DFT results

Task: estimate the DFT-r2SCAN result for a Zn atom (bonded to 4 O; 3.67 Å from the defect) at an O vacancy holding one H (charge +1; as H on metal; the missing O was bonded to 4 Zn; nearest metals Zn at 1.8 Å, Zn at 1.8 Å, Zn at 2.0 Å, Zn at 2.4 Å and Zn at 3.1 Å) in amorphous In-Zn oxide (In:Zn = 1:2) (remark: not checked against measurements; a learned potential made the glass; without the cell's charged background, about 0.2 eV higher per unit of positive charge; with the core hole its sign may differ).
Answer: Zn 1s XPS binding energy shift (initial-state approximation) referenced to the mean of all Zn sites in the defect-free film 0.08 eV and initial-state contribution to the Zn 1s binding energy shift, referenced to the same atom with no defect present 0.05 eV

Task: estimate the DFT-r2SCAN result for a Zn atom (bonded to 4 O; 3.72 Å from the defect) at an O vacancy holding one H (charge +1; as H on metal; the missing O was bonded to 2 Ga and 1 Zn; nearest metals Ga at 1.7 Å, Zn at 2.0 Å, Ga at 2.9 Å, Zn at 3.1 Å and Ga at 3.4 Å) in a-GaZnO (Ga:Zn = 1:5) (remark: not checked against measurements; a learned potential made the glass; without the cell's charged background, about 0.2 eV higher per unit of positive charge; with the core hole its sign may differ).
Answer: Zn 1s XPS binding energy shift (initial-state approximation) referenced to the mean of all Zn sites in the defect-free film 0.46 eV and initial-state contribution to the Zn 1s binding energy shift, referenced to the same atom with no defect present 0.23 eV